DFT results

## SiH2Cl2 on β-Si3N4(0001) terminated by 6.0 Si-H plus 6.0 NH per nm², undissociated, 0.67 molecules/nm²
r²SCAN+rVV10 results
deformation energy of the surface: 0.01 eV
deformation energy of the adsorbate: 0.01 eV
interaction energy of the deformed adsorbate and surface: -0.43 eV
nonlocal dispersion term of the adsorption energy: -0.26 eV
zero-point energy change on adsorption: 0.02 eV
highest harmonic wavenumber of the adsorbate: 2350 cm-1

## hexafluoroacetylacetone (enol) adsorbed on GaN(0001), with NH2 on three in four of the top Ga atoms and NH3 on the rest, undissociated, 0.95 molecules/nm²
r²SCAN+rVV10 results
remark: the slab has an unscreened polarization field; at best metastable, as a reacted form is lower in r2SCAN+rVV10
deformation energy of the surface: 0.02 eV
deformation energy of the adsorbate: 0.04 eV
interaction energy of the deformed adsorbate and surface: -0.79 eV
nonlocal dispersion term of the adsorption energy: -0.46 eV

## NH2 adsorbed on germanium (100)-(2×1) with one SH and one H on every dimer, the SH groups lined up on the same side of the row, undissociated, 0.78 molecules/nm²
r²SCAN+rVV10 results
remark: at best metastable, as a reacted form is lower in r2SCAN+rVV10; a bond of the surface opens
deformation energy of the surface: 1.55 eV
deformation energy of the adsorbate: 0.02 eV
interaction energy of the deformed adsorbate and surface: -3.11 eV
nonlocal dispersion term of the adsorption energy: -0.14 eV
zero-point energy change on adsorption: 0.19 eV
highest harmonic wavenumber of the adsorbate: 3545 cm-1

## SiMe3(NMe2) adsorbed on α-quartz SiO2(10-10) with 7.6 vicinal silanols per nm², undissociated, 0.76 molecules/nm²
r²SCAN+rVV10 results
remark: at best metastable, as a reacted form is lower in r2SCAN+rVV10
deformation energy of the surface: 0.60 eV
deformation energy of the adsorbate: 0.09 eV
interaction energy of the deformed adsorbate and surface: -1.64 eV
nonlocal dispersion term of the adsorption energy: -0.39 eV

## ethanol adsorbed on clean Au(111), undissociated, 0.86 molecules/nm²
r²SCAN+rVV10 results
remark: the real surface's reconstruction is left out
deformation energy of the surface: 0.01 eV
deformation energy of the adsorbate: 0.01 eV
interaction energy of the deformed adsorbate and surface: -0.60 eV
nonlocal dispersion term of the adsorption energy: -0.29 eV

## N(SiH3)3 (TSA) adsorbed on clean In0.5Ga0.5As(110), undissociated, 0.69 molecules/nm²
r²SCAN+rVV10 results
remark: the alloy is an ordered stand-in
deformation energy of the surface: 0.04 eV
deformation energy of the adsorbate: 0.07 eV
interaction energy of the deformed adsorbate and surface: -0.88 eV
nonlocal dispersion term of the adsorption energy: -0.37 eV

## SF6 on pristine rutile-type SnO2(110), undissociated, 0.78 molecules/nm²
r²SCAN+rVV10 results
deformation energy of the surface: 0.02 eV
deformation energy of the adsorbate: 0.06 eV
interaction energy of the deformed adsorbate and surface: -0.61 eV
nonlocal dispersion term of the adsorption energy: -0.30 eV

## CF2 adsorbed on AlN(0001) with 3/4 ML F (three F per four top Al atoms), undissociated, 1.00 molecules/nm²
r²SCAN+rVV10 results
remark: the slab has an unscreened polarization field; at best metastable, as a reacted form is lower in r2SCAN+rVV10; a bond of the surface opens
deformation energy of the surface: 0.48 eV
deformation energy of the adsorbate: 0.12 eV
interaction energy of the deformed adsorbate and surface: -2.38 eV
nonlocal dispersion term of the adsorption energy: -0.17 eV
zero-point energy change on adsorption: 0.10 eV
highest harmonic wavenumber of the adsorbate: 1390 cm-1